Computed values

transition-state theory on optB88-vdW//r2SCAN+rVV10 run on methylated amorphous SiO₂ with 2.8 × 10¹⁴ Si-CH₃/cm² and 1.4 × 10¹⁴ OH/cm² (SiOCH model), reaction CH3O3S* + H2 → MeSO3H + H* at a full inhibitor layer of methanesulfonic acid (bound by MeSO3H + OH* → CH3SO3* + H2O; 0.7 per nm²), cell footprint 1.45 nm², gas pressure set to 10 Pa (remark: r2SCAN+rVV10 missed its lab check on layers' densities and losses; one patch of a glass that a learned potential made; the slab may have a lower form) finished: Arrhenius activation energy of the reaction from the adsorbed state at 250 °C = 1.86 eV, log10 of the forward rate constant from the adsorbed state (s⁻¹) at 250 °C = -9.0, common logarithm of the rate coefficient for the reverse process (per second) at 250 °C = 2.3, −kB d ln k_des/d(1/T) of the gaseous product at 250 °C = 0.52 eV, log10 k_des (k_des in s⁻¹) for the gaseous product at 250 °C = 11.2, log10 of the reactive sticking coefficient at 250 °C = -20.5
transition-state theory on HSE06-D3(BJ)//r2SCAN+rVV10 run on a-Si₃N₄ surface bearing 4.3 NH₂ groups and 4.3 NH groups per nm², reaction [C2H2N3]* + MoCl5 → Cl* + [C2H2N3]MoCl4 at a full inhibitor layer of 1,2,4-triazole (bound by triazole + NH2* → C2H2N3* + NH3; 3.4 per nm²), cell footprint 1.16 nm², gas pressure set to 10 Pa (remark: not checked against measurements; from a constrained structure, not a true saddle; its edge-sharing tetrahedra may be unusually reactive; one patch of a glass that a learned potential made; the slab has a lower form; with estimated vibrations) finished: Arrhenius activation energy of the reaction from the adsorbed state at 400 °C = 2.58 eV, log10 of the forward rate constant from the adsorbed state (s⁻¹) at 400 °C = -6.1, common logarithm of the rate coefficient for the reverse process (per second) at 400 °C = 0.2, log10 of the reactive sticking coefficient at 400 °C = -13.9
transition-state theory on r2SCAN+rVV10 run on amorphous HfO2 with 6.7 OH per nm², reaction [C5H7O2]* + HfCp2Cl2 → Cl* + [C5H7O2]Hf(C5H5)2Cl* (HfCp2Cl2 = dichlorobis(cyclopentadienyl)hafnium) at a full inhibitor layer of acetylacetone (enol) (bound by Hacac + OH* → C5H7O2* + H2O; 3.3 per nm²), 1.19 nm² cell, gas at 10 Pa (remark: not checked against measurements; from a constrained structure, not a true saddle; one patch of a glass that a learned potential made; with estimated vibrations) finished: Arrhenius activation energy of the reaction from the adsorbed state at 250 °C = 2.13 eV, log10 of the frequency factor for reaction of the adsorbed molecule in s⁻¹ at 250 °C = 13.4, log10 of the forward rate constant from the adsorbed state (s⁻¹) at 250 °C = -7.2, common logarithm of the rate coefficient for the reverse process (per second) at 250 °C = -1.3, log₁₀ of the forward reaction rate per surface site (s⁻¹) at 250 °C, back reaction ignored = -15.2
transition-state theory on r2SCAN+rVV10 run on Ru(0001) (clean surface), reaction Ru(tmm)(CO)3 → Ru(tmm)(CO)2* + CO* (Ru(tmm)(CO)3 = tricarbonyl(trimethylenemethane)ruthenium) at a full inhibitor layer of iodoethane (bound by EtI → C2H4* + I* + ½ H2; 2.5 per nm²), cell footprint 1.57 nm², gas pressure set to 10 Pa (remark: not checked against measurements; from a constrained structure, not a true saddle; the inhibitors move aside, over an unknown barrier; the top may be a constrained point on the way into the layer; with estimated vibrations) finished: Arrhenius activation energy of the reaction from the adsorbed state at 250 °C = 1.15 eV, log10 of the frequency factor for reaction of the adsorbed molecule in s⁻¹ at 250 °C = 12.8, log10 of the forward rate constant from the adsorbed state (s⁻¹) at 250 °C = 1.7, common logarithm of the rate coefficient for the reverse process (per second) at 250 °C = -5.3, log10 of the reactive sticking coefficient at 250 °C = -10.3
transition-state theory on rev-vdW-DF2//r2SCAN+rVV10 run on amorphous Al₂O₃ with 7.2 OH/nm², reaction [C5HF6O2]* + Mo(CO)6 → [C5HF6O2]Mo(CO)5* + CO at a full inhibitor layer of hexafluoroacetylacetone (enol) (bound by Hhfac + OH* → C5HO2F6* + H2O; 2.7 per nm²), less one molecule per cell,, cell footprint 1.11 nm², gas pressure set to 10 Pa (remark: not checked against measurements; one patch of a glass that a learned potential made; the slab has a lower form; with estimated vibrations) finished: Arrhenius activation energy of the reaction from the adsorbed state at 250 °C = 1.92 eV, log10 of the forward rate constant from the adsorbed state (s⁻¹) at 250 °C = -6.3, common logarithm of the rate coefficient for the reverse process (per second) at 250 °C = 11.1, log10 of the reactive sticking coefficient at 250 °C = -20.4
transition-state theory on r2SCAN+rVV10 run on W(110) (clean surface), reaction Mo(NMe2)4 → C8H23MoN4* + H* (by C-H scission; Mo(NMe2)4 = tetrakis(dimethylamido)molybdenum) at a full inhibitor layer of (dimethylamino)trimethylsilane (bound by SiMe3(NMe2) → SiC5H14N* + ½ H2; 2.0 per nm²), cell footprint 1.48 nm², gas pressure set to 10 Pa (remark: not checked against measurements; an unconfirmed saddle; with estimated vibrations) finished: Arrhenius activation energy of the reaction from the adsorbed state at 250 °C = 1.29 eV, log10 of the frequency factor for reaction of the adsorbed molecule in s⁻¹ at 250 °C = 8.6, log10 of the forward rate constant from the adsorbed state (s⁻¹) at 250 °C = -3.8, log10 of the reactive sticking coefficient at 250 °C = -17.8
transition-state theory on rev-vdW-DF2//r2SCAN+rVV10 run on Cu(111) (clean surface), reaction CH3S* + H2 → MeSH + H* at a full inhibitor layer of methanethiol (bound by MeSH → CH3S* + ½ H2; 6.1 per nm²), cell footprint 1.48 nm², gas pressure set to 10 Pa (remark: r2SCAN+rVV10 missed its lab check on layers' densities and losses; a higher saddle may lie on the way) finished: Arrhenius activation energy of the reaction from the adsorbed state at 250 °C = 0.91 eV, log10 of the forward rate constant from the adsorbed state (s⁻¹) at 250 °C = 1.6, common logarithm of the rate coefficient for the reverse process (per second) at 250 °C = 9.3, log10 of the reactive sticking coefficient at 250 °C = -11.5
transition-state theory on r2SCAN+rVV10 run on Si(100)-(2×1), with one NH2 and one H on each dimer, and every NH2 on the same side of the row, reaction NH2* + aniline → NHPh* + NH3, 1.18 nm² cell, gas at 10 Pa (remark: this method missed its lab check on sticking probabilities; with estimated vibrations) finished: Arrhenius activation energy of the reaction from the adsorbed state at 250 °C = 1.35 eV, log10 of the frequency factor for reaction of the adsorbed molecule in s⁻¹ at 250 °C = 11.4, log10 of the forward rate constant from the adsorbed state (s⁻¹) at 250 °C = -1.7, common logarithm of the rate coefficient for the reverse process (per second) at 250 °C = -0.1, log10 of the reactive sticking coefficient at 250 °C = -13.3
transition-state theory on r2SCAN+rVV10 run on amorphous TiO₂ with 4.1 OH/nm², reaction [C4H10O3P]* + Ru(tmm)(CO)3 → [C4H10O3P]Ru(tmm)(CO)2* + CO (Ru(tmm)(CO)3 = tricarbonyl(trimethylenemethane)ruthenium) at a full inhibitor layer of butylphosphonic acid (bound by BuPO3H2 + OH* → PC4H10O3* + H2O; 3.4 per nm²), less one molecule per cell,, cell footprint 1.46 nm², gas pressure set to 10 Pa (remark: not checked against measurements; a lower path may exist; a spectator ligand has slipped on or left its metal; from a constrained structure, not a true saddle; one patch of a glass that a learned potential made; the constraint may raise the top; the reference layer relaxed to a lower form; the true top may be higher; with estimated vibrations) finished: Arrhenius activation energy of the reaction from the adsorbed state at 250 °C = 1.92 eV, log10 of the frequency factor for reaction of the adsorbed molecule in s⁻¹ at 250 °C = 12.7, log10 of the forward rate constant from the adsorbed state (s⁻¹) at 250 °C = -5.7, log10 of the reactive sticking coefficient at 250 °C = -19.2
transition-state theory on rev-vdW-DF2//r2SCAN+rVV10 run on amorphous Ta₂O₅ with 4.7 OH/nm², reaction OH* + EtOH → OEt* + H2O (EtOH = ethanol), cell footprint 1.27 nm², gas pressure set to 10 Pa (remark: this method missed its lab check on sticking probabilities; one patch of a glass that a learned potential made; the slab has a lower form) finished: Arrhenius activation energy of the reaction from the adsorbed state at 250 °C = 0.56 eV, log10 of the forward rate constant from the adsorbed state (s⁻¹) at 250 °C = 7.2, common logarithm of the rate coefficient for the reverse process (per second) at 250 °C = 9.0, log10 of the reactive sticking coefficient at 250 °C = -1.0
transition-state theory on rev-vdW-DF2//r2SCAN+rVV10 run on TiN(100) (clean surface), reaction Ru(chd)(CO)3 → C9H7O3Ru* + H* (by C-H scission, on the surface's metal atoms; Ru(chd)(CO)3 = tricarbonyl(1,3-cyclohexadiene)ruthenium), cell footprint 1.16 nm², gas pressure set to 10 Pa (remark: this method missed its lab check on sticking probabilities; a higher saddle may lie on the way) finished: Arrhenius activation energy of the reaction from the adsorbed state at 250 °C = 1.12 eV, log10 of the forward rate constant from the adsorbed state (s⁻¹) at 250 °C = 3.8, common logarithm of the rate coefficient for the reverse process (per second) at 250 °C = 4.7, log10 of the reactive sticking coefficient at 250 °C = -6.4